monoclinic (P21/c) ZrO2 with Ca on 6.25% of the cation sites and W on 6.25% of the cation sites, stress-free, one quasi-random Zr28Ca2W2O64 cell | PBEsol (remark: not checked against measurements) | average high-frequency dielectric constant ε∞ 5.38
monolayer PtS2 on a polar monolayer of CuInP2S6, √3×√3 on 1×1 cells, rotated by 30°, the polar layer strained to fit, the polar layer's dipole towards PtS2, which lies on its side with the Cu | rev-vdW-DF2 (remark: not checked against measurements) | CBM offset ΔE_CBM of PtS2 referenced to the polar layer -0.604 eV | PtS2 CB edge vs. vacuum below the polar layer -5.272 eV
gas-phase reaction CHCCHCCHCHO → CHCCCCHCHO + H | a collision-limit estimate on PBE0-D3(BJ) with Lindemann falloff (remark: not checked against measurements) | log10(k_max / s⁻¹) at 300 °C in 100 Pa N2, with k_max an upper bound on the rate constant -12.3
AlN in the flat-layer P6_3/mmc-type hexagonal structure (planarity imposed), 8.33% of cation sites occupied by Sc, epitaxial constraint: wurtzite-phase (0001), biaxial strain +2%, single quasirandom configuration, Al44Sc4N48 | LDA (remark: the same calculation in HSE06 missed its lab check) | computed bandgap energy (counting any defect levels) 2.53 eV